Computed values

crystal & space group & system & theory & remark & result \\
\hline
MoB & I41/amd & at 6 GPa & r²SCAN & - & change in volume -1.769 % \\
PbGeBr$_{4}$ & #12 & - & HSE06 & - & theoretical band gap 2.97 eV \\
Zr$_{2}$PdLi$_{3}$Al$_{2}$ & #156 & - & MACE-MPA-0 (machine-learned potential) & - & elastic constant C44 19.00 GPa; Poisson's ratio (Hill average) 0.275; longitudinal speed of sound in a polycrystal 4.243 km/s; transverse speed of sound in a polycrystal 2.363 km/s; elastic Debye temperature 303.0 K \\
Ag2NiAu & P4/mmm & at 6 GPa & HSE06 & - & theoretical band gap 0.00 eV \\
CaY$_{2}$ZrO$_{6}$ & #146 & [0001], [11$\bar{2}$0] shear strain component = +2.25% & HSE06 & doubtful & hole mass (harmonic mean over directions) 2.654 m_e \\
CoPtCu5 & R3m & +2.4% biaxial strain in the (0001) plane & HSEsol & - & volume 12.5 Å³/atom \\
Pd3In7 & Im-3m & - & rev-vdW-DF2 & - & theoretical band gap 0.00 eV \\
Al$_{8}$N$_{4}$AsP$_{3}$ & #8 & under uniaxial strain of +0.75% in the [010] direction & HSE06 & - & lattice constant a 11.07 Å; lattice constant b 6.915 Å; lattice constant c 8.307 Å; density 3.078 g/cm³; mean distance to the nearest neighbour 2.019 Å; shortest distance from N to its first shell of neighbours 1.903 Å \\
BaIrGeO$_{6}$ & #149 & - & LDA+SOC & - & magnetic moment 0.08 μB/atom \\
SrGaAlS$_{4}$ & #125 & - & PBEsol & - & formation energy -1.34 eV/atom \\
Cu$_{4}$Al$_{2}$InBS$_{8}$ & #5 & (001) in-plane biaxial strain of -0.5% & TM & - & hole mass (harmonic mean over directions) 0.878 m_e \\
Pt2CoNi9 & P4/mmm & - & AM05+SOC & - & magnetic moment 0.66 μB/atom \\